DFT results

- CdZnTe2 (#156), Hg dopant on a Zn site, 1/9 substitution: DFT-PBEsol substitutional energy 0.45 eV
- Sr2TiRuO6 (#225), Bi dopant on a Ru site, 1/4 substitution: DFT-PBEsol substitutional energy 1.68 eV